Calculated properties

formula & theory & remark & E$_{f}$ [reference phases: Al(s), CH$_{4}$(g), H$_{2}$(g)] [eV] \\
\hline
AlH(EtCp) adsorbed on Al-terminated NiAl(100) & r²SCAN+rVV10//rev-vdW-DF2 & the same calculation in rev-vdW-DF2 missed its lab check; an adsorbate's ring lies on the surface, and has nearly left its metal; some starts fell apart, so it may be short-lived & 5.52 \\